Within HISS, a P dopant on an O site in monoclinic HfO$_{2}$ in P2$_{1}$/c, No. 14 (O site with Hf coordination number 3 and average bond distance 2.08 Å, supercell moment 0 μB for charge +5, 1 μB for charge +4, metastable atomic arrangement for charge +4) (remark: it has rearranged away from the named sites; one charge is never the lowest (negative U); an unsure charge correction; this method missed its lab check) is found to have a transition level (5+/4+) above E$_{v}$ of 3.77 eV and a transition level (5+/4+) below E$_{c}$ of 2.80 eV.